formula, symmetry, case, method, remark, result
amorphous ternary oxide containing indium and gallium in a mole ratio of 1 to 5, -, "Ga atom (neighbours O at 1.85, 1.93, 1.95 and 2.05 Å; H at 1.65 Å; nearest metal Ga at 2.85 Å; 1.65 Å from the defect) at an O vacancy with two H 4.0 and 5.8 Å away (charge +2; as one H on metal and a hydroxyl; the missing O was bonded to 3 Ga; the metals nearest to the vacant site are Ga at 2.1 Å, Ga at 2.2 Å, Ga at 2.6 Å, Ga at 2.8 Å and Ga at 3.0 Å)", LAK ΔSCF on r2SCAN geometries, "not checked against measurements; a learned potential made the glass; includes a lasting rearrangement of the glass; without the cell's charged background, about 0.2 eV higher per unit of positive charge", core-electron binding energy shift ΔCEBE of Ga 2p from the Ga mean in the defect-free film 0.16 eV
As₂Se₃ (arsenic(III) selenide), C2/m, "point defect Ptᵢ, growth conditions chosen to minimise the dopant's formation energy, Pt chemical potential -1.27 eV referenced to the element", r2SCAN+rVV10 with HSE06 band edges, a lower state may be missing; not checked against measurements, "formation energy (charge +4, Fermi level at VBM) 1.05 eV; formation energy (charge +3, Fermi level at VBM) 1.12 eV; formation energy (charge +2, Fermi level at VBM) 1.06 eV; formation energy (charge +1, Fermi level at VBM) 1.76 eV; formation energy (charge 0, Fermi level at VBM) 1.85 eV; formation energy (charge -1, Fermi level at VBM) 2.71 eV"
polar orthorhombic (Pca21) HfO2 with Ca on 3.12% of the cation sites and Ta on 6.25% of the cation sites, -, "stress-free, one quasi-random Hf29Ta2CaO64 cell, lowest unconstrained path found for polarization reversal in 32 formula units", DFT (LDA), not checked against measurements, switching barrier Eb 55.9 meV per formula unit
reaction Ru(tmm)(CO)3* → Ru(CH2C(CH)CH2)(CO)3* + H* on Al-terminated RuAl(100) precovered with 1.9 tmm per nm², -, "1.61 nm² cell, tmm: trimethylenemethane", harmonic transition-state theory on RPBE//rev-vdW-DF2, "may be too fast, as any rise to the separated fragments isn't counted; the reactant is unbound in this method, so this means little", "log10(k1/s⁻¹), forward step, T = 200 °C 6.8; log10(k1/s⁻¹), forward step, T = 300 °C 8.1; log10(k1/s⁻¹), forward step, T = 400 °C 9.0"
bare (110)-oriented tantalum surface, -, "Cl atom (bonded to Si, and to 3 Ta of the surface) of intact adsorbed SiMe3Cl, at a coverage of 0.81/nm²", r2SCAN ΔSCF on r2SCAN+rVV10 geometries, "not checked against measurements; at best metastable, as a reacted form is lower", "core-level Cl 2p3/2 binding-energy shift (relative to Cl bonded to Si in gaseous SiMe3Cl, after adding the adsorbate-free surface's work function) 0.53 eV; initial-state part of the Cl 2p3/2 shift (relative to Cl bonded to Si in gaseous SiMe3Cl, after adding the adsorbate-free surface's work function) 3.61 eV; final-state (screening) part of the Cl 2p3/2 shift (relative to Cl bonded to Si in gaseous SiMe3Cl, after adding the adsorbate-free surface's work function) -3.08 eV"
diamond-cubic germanium, -, "(N(Ge) + In(Ge)) complex, at the measured lattice, charge -1, spin 1/2, about C3v symmetry, nucleus: Ge with 4 Ge at 2.45 to 2.46 Å, 8.27 Å from the atom with the most spin, mean of 6 alike", PBEsol on HSE06 geometries, the cell is far too small for this state; sensitive to the k-mesh, integrated spin magnetization in the atom's Voronoi volume 0.009 electrons
non-crystalline InGaZnO₄, -, "In atom (bonded to 5 O and 1 H; to 5 O without the defect; 2.17 Å from the defect) at interstitial H (charge -1; as H on metal; nearest metals In at 1.8 Å, In at 2.2 Å, Zn at 2.4 Å, Ga at 3.1 Å and Ga at 3.3 Å)", HSE06 on r2SCAN geometries, "such values missed their lab check, which had only other elements; a learned potential made the glass; usually not the lowest form at this charge; includes a lasting rearrangement of the glass", ¹¹⁵In quadrupolar coupling constant C_Q 231 MHz
fluorinated tetragonal (rutile) GeO₂(110) with surface densities of 5.6 nm⁻² terminal F and 5.6 nm⁻² bridging F, -, "etch step *GeF + *O + HF(g) + HF(g) → *GeF-F + *O-H + HF(g) (HF splitting its H-F bond over GeF and O, with a second HF as the proton's relay), A_cell = 1.07 nm²", r2SCAN+rVV10, sensitive to the slab's thickness, change in zero-point energy on co-adsorption of the two molecules before they react 0.14 eV
Au (gold), Fm3̄m, "point defect Cᵢ, ground-state site, C–Au coordination number 4, carbon uptake from CH₄ with H₂ evolution", RPBE on rescaled r2SCAN geometries, the same calculation in r2SCAN missed its lab check on heats of solution, energy of solution ΔE_sol (ZPE not included) 5.53 eV; energy of dissolution (r2SCAN ZPVE included) 4.98 eV
BAs (boron arsenide), F4̄3m, "under (001)[110] shear, all other stress components relaxed", DFT (r2SCAN), -, τ_true(γ = 21%) 27.4 GPa; τ_true(γ = 24.5%) 29.2 GPa; τ_true(γ = 26.2%) 29.2 GPa; τ_true(γ = 26.7%) 29.1 GPa; τ_true(γ = 27.1%) 28.8 GPa; τ_true(γ = 27.6%) 28.4 GPa
α-quartz silicon dioxide, P3₂21, "(F(O) + Al(Si)) complex, ground-state configuration in each charge state", hybrid DFT (HSE06), the supercell may bias an open shell's anisotropy; not checked against measurements, "thermodynamic transition level ε(+1/0) relative to the valence band maximum at a hydrostatic volumetric strain of -1.5% 0.103 eV; thermodynamic transition level ε(+1/0) relative to the valence band maximum at a hydrostatic volumetric strain of +1.5% 0.104 eV; defect level E(+1/0) − Ev, (001) biaxial strain of -2% 0.090 eV; defect level E(+1/0) − Ev, (001) biaxial strain of +2% 0.099 eV; thermodynamic transition level (+1/0) relative to the valence band maximum, uniaxial stress along [100] giving -1% strain, energetically preferred orientation 0.113 eV; thermodynamic transition level (+1/0) relative to the valence band maximum, uniaxial stress along [100] giving +1% strain, energetically preferred orientation 0.107 eV"
"aqueous conversion of [Hg(C2H8N2)(OH)(H2O)]⁺ (distorted seesaw, singlet, ligand bound by 2 amine N) to [Hg(C2H8N2)(OH)]⁺ (T-shaped, singlet, ligand bound by 2 amine N)", -, "balanced by liquid water; ligand, in any protonation state: ethylenediamine", r2SCAN-D4/SMD//B3LYP-D4 with no outer waters, not checked against measurements, ΔG°(25 °C) -4.3 kJ/mol